Relaxed structures from a DFT study of Sr on Hf's site in a stack of monoclinic HfO2(010) between Mo(110) electrodes with 5.6 more O per nm²

They can include metastable forms and reference structures, such as a clean host or a free molecule. Learned potentials proposed many of the starting structures, and made any amorphous part.

A periodic cell (Hf55Mo75O124Sr), relaxed in r2SCAN:
255
Lattice="10.59 0 0 -1.6816 10.0883 0 -0.1836 -0.7258 30.254" pbc="T T T"
Mo 5.005 2.494 0.039
Mo 8.154 8.355 0.038
Mo 7.591 0.503 0.093
Mo 7.661 3.097 0.08
Mo -0.187 3.838 0.109
Mo -0.034 6.464 0.065
Mo 0.238 9.111 0.093
Mo 0.804 0.049 2.143
Mo 6.208 1.399 2.141
Mo 3.783 3.448 2.124
Mo 4.021 6.137 2.106
Mo 4.258 8.801 2.112
Mo 7.021 9.505 2.135
Mo 3.513 0.73 2.154
Mo 8.997 2.102 2.224
Mo 1.058 2.726 2.158
Mo 6.478 4.117 2.224
Mo 9.169 4.786 2.236
Mo 1.324 5.457 2.206
Mo 6.696 6.797 2.195
Mo -1.142 7.435 2.201
Mo 1.564 8.115 2.201
Mo 4.973 2.425 4.349
Mo 7.461 0.426 4.363
Mo 10.155 1.091 4.382
Mo 2.283 1.762 4.364
Mo 7.7 3.105 4.374
Mo -0.16 3.782 4.415
Mo 2.547 4.476 4.366
Mo 5.229 5.126 4.388
Mo 7.981 5.814 4.392
Mo 0.098 6.469 4.426
Mo 2.806 7.153 4.385
Mo 5.515 7.816 4.366
Mo 8.231 8.492 4.417
Mo 0.346 9.154 4.405
Mo 3.065 9.829 4.364
Mo 6.468 4.152 6.448
Mo 6.246 1.399 6.544
Mo 1.106 2.786 6.537
Mo 0.828 0.048 6.628
Mo 3.527 0.751 6.588
Mo 8.972 2.075 6.615
Mo 3.743 3.446 6.603
Mo 9.235 4.783 6.578
Mo 6.717 6.822 6.628
Mo 1.566 8.154 6.627
Mo 4.276 8.827 6.571
Mo 7.013 9.476 6.588
Mo 1.326 5.478 6.654
Mo 4.006 6.158 6.652
Mo -1.151 7.447 6.666
Mo 5.131 2.541 8.572
Mo -0.248 1.287 8.694
Mo 7.621 3.054 8.658
Mo 7.93 5.62 8.681
Mo 0.262 9.186 8.742
Mo 3.048 9.825 8.661
Mo 7.431 0.294 8.831
Mo 5.278 5.047 8.779
Mo 2.246 1.742 8.851
Mo -0.121 3.921 8.87
Mo 2.459 4.305 8.856
Mo 0.108 6.544 8.93
Mo 2.751 7.288 8.887
Mo 5.485 7.944 8.881
Mo 8.045 8.499 8.898
O 9.397 0.146 9.989
O 4.559 1.31 10.095
O 3.644 5.454 10.074
O 9.468 5.42 10.196
O -0.911 8.077 10.198
O 6.602 5.463 10.329
O -0.149 2.517 10.531
O 7.96 2.805 10.489
O 2.509 2.917 10.596
O 1.402 7.114 10.636
O 4.11 7.888 10.566
O 6.848 7.935 10.56
O 2.055 0.174 10.664
O 7.065 0.35 10.932
Hf 8.033 6.375 11.536
Hf 8.842 1.382 11.614
Hf 3.439 1.294 11.739
Sr 6.092 3.523 11.675
Hf 2.931 6.43 11.755
Hf 0.237 8.558 11.937
Hf 0.956 3.467 11.985
Hf 5.476 8.728 12.005
O 2.621 4.666 12.62
O 1.992 9.567 12.552
O 7.992 4.768 12.659
O 7.213 9.719 12.695
O -1.204 7.32 12.889
O -0.427 2.249 13.057
O 2.132 2.215 13.122
O 4.716 2.15 13.122
O 4.102 7.35 13.118
O 6.734 7.25 13.11
O 7.594 2.156 13.174
O 1.459 7.251 13.197
O 0.053 4.721 13.346
O -0.671 9.726 13.419
O 5.249 4.758 13.511
O 4.569 9.746 13.559
Hf 8.873 3.668 14.066
Hf 8.148 8.655 14.106
Hf 3.651 3.689 14.167
Hf 2.85 8.698 14.236
Hf 0.906 1.341 14.621
Hf 6.234 1.43 14.552
Hf 0.121 6.379 14.575
Hf 5.423 6.409 14.59
O 9.8 0.302 15.238
O 8.947 5.391 15.214
O 4.457 0.349 15.254
O 3.614 5.414 15.274
O 2.348 2.764 15.628
O 7.645 2.824 15.632
O 6.862 7.84 15.622
O -0.295 2.771 15.693
O 4.991 2.809 15.717
O -1.076 7.804 15.654
O 1.547 7.824 15.679
O 4.193 7.831 15.734
O 1.839 0.335 16.108
O 7.131 0.379 16.096
O 1.004 5.37 16.069
O 6.307 5.399 16.111
Hf 3.59 1.406 16.748
Hf 8.879 1.411 16.709
Hf 8.063 6.439 16.721
Hf 2.759 6.444 16.772
Hf 1.005 3.631 17.161
Hf 6.311 3.649 17.167
Hf 0.182 8.678 17.167
Hf 5.489 8.716 17.16
O 3.603 -0.344 17.842
O 8.91 -0.326 17.821
O 2.749 4.692 17.838
O 8.064 4.705 17.824
O -0.409 2.262 18.208
O 4.887 2.263 18.224
O -1.245 7.316 18.192
O 4.048 7.314 18.234
O 2.237 2.263 18.298
O 7.54 2.267 18.287
O 1.399 7.304 18.312
O 6.701 7.319 18.286
O 0.971 -0.349 18.685
O 6.264 -0.346 18.684
O 0.12 4.703 18.668
O 5.414 4.706 18.681
Hf 3.672 3.671 19.326
Hf 8.966 3.666 19.308
Hf 2.831 8.711 19.327
Hf 8.125 8.711 19.308
Hf 5.413 6.456 19.749
Hf 0.96 1.391 19.754
Hf 6.263 1.401 19.754
Hf 0.121 6.435 19.764
O 4.522 0.353 20.434
O 9.81 0.356 20.417
O 3.669 5.409 20.421
O 8.96 5.41 20.405
O 2.4 2.793 20.811
O 7.689 2.803 20.788
O 1.554 7.851 20.811
O 6.844 7.858 20.794
O -0.251 2.798 20.873
O 5.043 2.795 20.878
O -1.093 7.84 20.877
O 4.199 7.837 20.907
O 1.877 0.365 21.27
O 7.175 0.365 21.261
O 1.037 5.402 21.259
O 6.322 5.418 21.252
Hf 3.622 1.408 21.912
Hf 8.917 1.423 21.903
Hf 2.776 6.466 21.925
Hf 8.064 6.473 21.897
Hf 1.048 3.645 22.334
Hf 6.333 3.676 22.32
Hf 0.205 8.705 22.339
Hf 5.486 8.714 22.348
O 8.917 -0.306 23.027
O 2.785 4.721 23.008
O 8.078 4.73 22.973
O 3.618 -0.312 23.051
O -0.368 2.262 23.386
O 4.906 2.279 23.382
O 7.559 2.288 23.426
O -1.23 7.342 23.39
O 1.416 7.325 23.441
O 4.051 7.338 23.443
O 6.705 7.328 23.443
O 2.271 2.278 23.491
O 6.249 -0.311 23.832
O 0.148 4.718 23.815
O 5.43 4.721 23.837
O 1.015 -0.32 23.866
Hf 8.989 3.691 24.449
Hf 3.687 3.678 24.482
Hf 2.858 8.763 24.53
Hf 8.171 8.75 24.469
Hf 6.262 1.444 24.908
Hf 0.153 6.431 24.902
Hf 5.442 6.447 24.934
Hf 1.02 1.394 24.987
O 3.72 5.361 25.642
O 8.995 5.423 25.568
O 9.947 0.313 25.698
O 4.603 0.36 25.741
O 7.676 2.872 25.891
O 1.593 7.803 25.923
O 6.926 7.867 25.912
O -0.271 2.813 25.988
O 5.076 2.824 26.015
O 2.372 2.879 26.004
O -1.028 7.848 26.088
O 4.25 7.776 26.193
O 7.294 0.343 26.269
O 1.022 5.414 26.44
O 6.394 5.48 26.423
O 2.086 0.368 26.476
Hf 8.883 1.52 27.035
Hf 2.782 6.379 27.121
Hf 8.157 6.502 27.114
Hf 3.688 1.669 27.15
Hf 0.296 8.657 27.413
Hf 5.689 8.762 27.366
Hf 6.424 3.742 27.504
Hf 0.889 3.612 27.567
O 8.092 4.832 28.22
O 7.402 2.193 28.322
O 8.712 -0.09 28.391
O -0.436 2.224 28.486
O 2.186 2.352 28.522
O 4.737 3.066 28.504
O 2.154 4.95 28.532
O 6.815 7.389 28.486
O 1.961 7.819 28.454
O -0.885 7.22 28.659
O 3.972 0.491 28.84
O 4.228 6.08 28.823
O 1.131 -0.267 28.931
O 4.516 8.797 29.034
Mo 9.944 0.4 30.066
Mo 2.148 1.014 30.207
Mo 2.203 3.679 30.222
Mo 5.036 4.47 30.164
Mo 2.526 6.344 30.166
Mo 5.414 7.079 30.168
Mo 2.696 9.011 30.187
Mo 7.705 4.923 30.251
